Simulation summary

r²SCAN gives BaMg2CrN4 (Pmn2_1) a C11 of 172 GPa, a C12 of 94.8 GPa, a C13 of 82.3 GPa, a C22 of 134 GPa, a C23 of 42.1 GPa and a C33 of 221 GPa.